Calculations on a film of cubic CoAl<sub>2</sub>O<sub>4</sub>(111) on hexagonal WS<sub>2</sub>(0001) with r2SCAN+rVV10 with HSE06 band edges yield a band offset VBM(CoAl<sub>2</sub>O<sub>4</sub>) − VBM(WS<sub>2</sub>) of -1.32 eV and a band offset CBM(CoAl<sub>2</sub>O<sub>4</sub>) − CBM(WS<sub>2</sub>) of 2.26 eV.
Calculations on Zr<sub>2</sub>IrZn [P2<sub>1</sub>/m] with r2SCAN yield a W<sub>adh</sub> with Ru(0001) (DFT, r²SCAN) of 3.63 J m⁻², an interface energy γ<sub>int</sub> with the (0001) face of ruthenium from r²SCAN of 0.67 J m⁻² and a wetting ratio with the ruthenium (0001) surface calculated using the r²SCAN meta-GGA of 0.645.
Calculations on a Rh(001)/calcite-structured MgCO<sub>3</sub>(10−14) stack with r2SCAN+rVV10 yield an equilibrium interfacial distance d<sub>0</sub> of 2.03 angstrom.
Calculations on a film of rhombohedral GeSb<sub>2</sub>Te<sub>4</sub>(0001) on orthorhombic BaCu<sub>2</sub>Se<sub>2</sub>(101) with r2SCAN+rVV10 with HSE06 band edges yield a band offset CBM(GeSb<sub>2</sub>Te<sub>4</sub>) − CBM(BaCu<sub>2</sub>Se<sub>2</sub>) of -1.40 eV.
Calculations on Pnma Ni2Si(001) on P213 CoSi(110) with r2SCAN+rVV10 yield a work of separation per unit area of 3.72 J m⁻², a shortest interatomic distance across the interface of 2.21 angstrom and a contact potential V<sub>c</sub> of -0.592 eV.
With r2SCAN+rVV10, we obtain for orthorhombic AlO<sub>2</sub>H(100) on half-Heusler DyNiSb(100) a work of separation per unit area of 0.886 J m⁻², a shortest interatomic distance across the interface of 1.89 angstrom and an interface dipole of -1.43 eV.
Calculations on cubic PbTe(100) on TiO<sub>2</sub>(100) [P4<sub>2</sub>/mnm] with r2SCAN+rVV10 yield a work of separation per unit area of 0.474 J m⁻², a shortest interatomic distance across the interface of 2.60 angstrom and an interface dipole of -0.615 eV.
With r2SCAN+rVV10, we obtain for cubic GaAs(110) on orthorhombic ScAlN<sub>2</sub>(110) [wurtzite (10-10)] a work of separation per unit area of 1.06 J m⁻², a shortest interatomic distance across the interface of 1.92 angstrom and an interface dipole of 1.80 eV.
With r2SCAN+rVV10, we obtain for body-centered tetragonal In(101) on fluorite-type PtIn<sub>2</sub>(111) a work of separation per unit area of 1.35 J m⁻², a shortest interatomic distance across the interface of 2.75 angstrom and a contact potential V<sub>c</sub> of -0.349 eV.
Calculations on tetragonal FePt(001) on cubic Ge(100) with r2SCAN+rVV10 yield a shortest interatomic distance across the interface of 2.54 angstrom and an interface dipole of 0.610 eV.
With r2SCAN+rVV10, we obtain for monoclinic NbAs<sub>2</sub>(20-1) on monoclinic TaAs<sub>2</sub>(10-1), fit 4 a work of separation per unit area of 1.34 J m⁻², a shortest interatomic distance across the interface of 2.42 angstrom and a contact potential V<sub>c</sub> of -0.0141 eV.
Calculations on a Mo(110)/scheelite-structured BaWO<sub>4</sub>(101) stack with r2SCAN+rVV10 yield an equilibrium interfacial distance d<sub>0</sub> of 2.32 angstrom.
Calculations on a cubic CoSi(100) contact to cubic KCl(100), fit 2 with r2SCAN+rVV10 with HSE06 band edges (remark: this method failed a lab check: a barrier's change between two metals on one substrate) yield an n-SBH of 2.64 eV and a p-SBH of 3.95 eV.
With r2SCAN+rVV10 with HSE06 band edges, we obtain for In(101) on La2SiO5(−101) (X1 oxyorthosilicate structure) an n-SBH of 2.49 eV.
With r2SCAN+rVV10 with HSE06 band edges, we obtain for a film of cubic Si(100) on cubic BaSnO<sub>3</sub>(100) a band offset VBM(Si) − VBM(BaSnO<sub>3</sub>) of 2.79 eV and a band offset CBM(Si) − CBM(BaSnO<sub>3</sub>) of 1.32 eV.
Calculations on α-Al(100) on tetragonal TiAlN<sub>2</sub>(110) [rock salt (100)], fit 3 with r2SCAN+rVV10 yield a work of separation per unit area of 1.28 J m⁻², a shortest interatomic distance across the interface of 2.07 angstrom and a contact potential V<sub>c</sub> of 1.90 eV.
Calculations on R-3m Ti5Al2C3(0001) on Pnna GeAsSe(001) with r2SCAN+rVV10 with HSE06 band edges (remark: this method failed a lab check: a barrier's change between two metals on one substrate) yield an n-SBH of 1.20 eV and a p-SBH of 1.07 eV.
With r2SCAN+rVV10, we obtain for P-3m1 Rb2PtC2(11-20) on I4/mmm Ca4P2O(101) a work of separation per unit area of 0.642 J m⁻², a shortest interatomic distance across the interface of 2.55 angstrom and an interface dipole of -0.434 eV.
With r2SCAN+rVV10, we obtain for perovskite LaRhO<sub>3</sub>(100) on cubic SrTiO<sub>3</sub>(110) a work of separation per unit area of 3.28 J m⁻², a shortest interatomic distance across the interface of 1.93 angstrom and an interface dipole of 0.263 eV.
Calculations on fcc Cu(111) on hexagonal Ru(10-10) with r2SCAN+rVV10 yield a work of separation per unit area of 3.97 J m⁻², a shortest interatomic distance across the interface of 2.40 angstrom and a contact potential V<sub>c</sub> of -0.0610 eV.
With r2SCAN+rVV10, we obtain for orthorhombic KCuO<sub>2</sub>(010) on cubic GeTe(100) a work of separation per unit area of 0.201 J m⁻², a shortest interatomic distance across the interface of 3.47 angstrom and an interface dipole of -1.03 eV.
Calculations on rhombohedral Sb(0001) on orthorhombic Cd<sub>2</sub>GeAs<sub>4</sub>(100) with r2SCAN+rVV10 (remark: this method failed a lab check: work of separation) yield a work of separation per unit area of 0.479 J m⁻².
Calculations on face-centered cubic Ag(110) on tetragonal InGaAs<sub>2</sub>(100) [zincblende (110)] with r2SCAN+rVV10 yield a shortest interatomic distance across the interface of 2.57 angstrom and an interface dipole of -0.449 eV.
With r2SCAN+rVV10 with HSE06 band edges, we obtain for a face-centered cubic Ag(111) contact to monoclinic ZnSiO<sub>3</sub>(100) (remark: this method failed a lab check: a barrier's change between two metals on one substrate) an n-SBH of 2.35 eV and a p-SBH of 3.20 eV.
Calculations on a bilayer with CF on top of MoS<sub>2</sub> with HSE06 with r2SCAN's spin-orbit shift yield a calculated band gap of MoS<sub>2</sub> of 2.07 eV and a calculated band gap of CF of 4.91 eV.
Calculations on a tetragonal NbP(001) contact to orthorhombic GeAsSe(001), fit 2 with r2SCAN+rVV10 with HSE06 band edges (remark: this method failed a lab check: a barrier's change between two metals on one substrate) yield an n-SBH of 1.20 eV and a p-SBH of 1.07 eV.
With r2SCAN+rVV10 with HSE06 band edges, we obtain for a RuAl(110) contact to ML PtTe<sub>2</sub> (remark: this method failed a lab check: a barrier's change between two contacts, against spectra) an n-SBH of 0.985 eV and a p-SBH of -0.334 eV.
Calculations on a hexagonal Ta<sub>2</sub>AlC(0001) contact to brownmillerite-type Ca<sub>2</sub>Al<sub>2</sub>O<sub>5</sub>(110) with r2SCAN+rVV10 with HSE06 band edges (remark: this method failed a lab check: a barrier's change between two metals on one substrate) yield an n-SBH of 3.68 eV and a p-SBH of 1.61 eV.
With r2SCAN+rVV10, we obtain for cubic Fe(111) on trigonal Co<sub>2</sub>AlSi<sub>2</sub>(0001) a work of separation per unit area of 5.59 J m⁻², a shortest interatomic distance across the interface of 2.37 angstrom and a contact potential V<sub>c</sub> of -1.25 eV.
Calculations on C49 ZrSi<sub>2</sub>(021) on monoclinic SrGa<sub>4</sub>O<sub>7</sub>(110) with r2SCAN+rVV10 (remark: this method failed a lab check: work of separation) yield a work of separation per unit area of 1.49 J m⁻².
With r2SCAN+rVV10, we obtain for tetragonal Ba<sub>3</sub>In<sub>2</sub>O<sub>6</sub>(001) on tetragonal HgCdTe<sub>2</sub>(001) [zincblende (100)] a work of separation per unit area of 0.405 J m⁻², a shortest interatomic distance across the interface of 2.38 angstrom and an interface dipole of -1.30 eV.
Calculations on GaSb/Cd0.8125Mg0.1875S0.4375Se0.5625 on GaSb(110) with HSE06 + SOC (remark: this method failed a lab check: barrier for electrons) yield a band offset CBM(Cd<sub>0.8125</sub>Mg<sub>0.1875</sub>S<sub>0.4375</sub>Se<sub>0.5625</sub>) − CBM(GaSb) of -0.577 eV.